| Crystal | Space group | Case | Functional | Remark | Enthalpy of formation [eV/atom] | expt. |
|---|---|---|---|---|---|---|
| Zn2PBr | P-6m2 | - | PBEsol | - | -0.1 | - |
| ordered InGa$_{0.5}$Al$_{0.5}$O$_{3}$ | #187 | - | PW91 | - | -2.0 | - |
| Hf$_{2}$NiCu | #38 | - | revTPSS | doubtful: it includes the strain energy of another functional's geometry | -0.3 | - |
| NaInTe$_{2}$ | #140 | - | PBEsol | - | -0.6 | - |
| Mn$_{2}$Sb | #129 | spins ferromagnetic | PBE | doubtful: it includes the strain energy of another functional's geometry | 0.1 | Mn2Sb (P4/nmm): formation enthalpy = -7.8 kcal/mol (298 K) |
| CoAgGe$_{2}$ | #31 | - | PBEsol | - | 0.1 | - |
| ordered CaZr$_{0.5}$Ti$_{0.5}$O$_{3}$ | #123 | - | LAK | doubtful: it includes the strain energy of another functional's geometry | -3.4 | - |
| PtSnO$_{2}$ | #166 | - | PBEsol | - | -0.7 | - |
| CoNi3Ge4 | R3 | - | MS2 | doubtful: it includes the strain energy of another functional's geometry | -0.2 | - |
| ordered Na$_{0.5}$Li$_{0.5}$TaO$_{3}$ | #146 | - | PBEsol | doubtful: it includes the strain energy of another functional's geometry | -2.7 | - |
| Fe$_{3}$Co$_{4}$Ni$_{2}$Ga$_{3}$ | #164 | - | LDA | doubtful: it includes the strain energy of another functional's geometry | -0.2 | - |
| KZn2 | No. 227 | - | TPSS | - | 0.2 | - |
| TiMoCSi | #160 | - | PBEsol | - | -0.5 | - |
| ordered Ta$_{0.75}$Nb$_{0.25}$Ru | #47 | - | PBEsol | - | -0.3 | - |
| ordered In$_{0.5}$Ga$_{0.5}$P$_{0.25}$As$_{0.75}$ | #6 | - | PBEsol | - | -0.2 | - |
| TiW$_{2}$NbO$_{8}$ | #47 | - | PBEsol | - | -2.4 | - |